First-principles data

1. Rh4Pt5 (I4/mmm): PET-OMAD-S (machine-learned potential) C44 137.7 GPa, Poisson's ratio νH in the Hill approximation 0.311, longitudinal wave velocity of the polycrystalline aggregate 4.881 km s⁻¹, speed of sound (shear waves, polycrystal) 2.556 km s⁻¹, ΘD (elastic) 350.8 K